Computed values

1. amorphous SiO2 with 4.1 OH per nm², etch step (*O)3SiF + CF4(g) → (*O)2SiF2 + *OCF3 (CF4 breaking the Si-O back bond), at the Si that starts bonded to F at 1.58, O at 1.60, O at 1.61 and O at 1.63 Å, whose 1.63 Å bond breaks, 1.45 nm² cell: r2SCAN+rVV10 (remark: one patch of a glass that a learned potential made; one site of one small amorphous model; the reference surface relaxed to a lower form; the surface is metastable, as it has a lower form) product Si-F bond length (new bond) 1.58 Å, product O-C bond length (new bond) 1.34 Å
2. Si(100)-(2×1), with one F on each dimer atom, etch step (*Si)2(*SiF)SiF + F(g) → (*Si)2SiF2 + *SiF• (F• breaking the Si-Si dimer bond), 1.18 nm² cell: r2SCAN+rVV10 Si-F distance of the newly formed bond in the product 1.59 Å
3. a-Si2N2O slab carrying 1.7 NH2, 3.4 OH and 3.4 NH per nm² of surface, etch step (*N)(*O)2Si(NH2) + HF(g) → (*O)2SiF(NH2) + *NH (HF breaking the Si-N back bond), at the Si atom initially bonded to two O (1.63, 1.64 Å) and two N (1.71, 1.72 Å), 1.72 Å bond cleaved, 1.18 nm² surface cell: r2SCAN+rVV10 (remark: its edge-sharing tetrahedra may be unusually reactive; one patch of a glass that a learned potential made; one site of one small amorphous model; the surface is metastable, as it has a lower form) product Si-F bond length (new bond) 1.61 Å, product N-H bond length (new bond) 1.01 Å